rev-vdW-DF2 predicts that HN(CH3)2 adsorbed on Si-terminated tetragonal MoSi2(112) precovered with 2.4 N(CH3)2 per nm² (slab area 1.24 × 10⁻¹⁴ cm² per cell) has a smallest bond length between N of the adsorbate and Si of the surface of 2.02 Å and a d(C–N) in the adsorbate of 1.49 Å.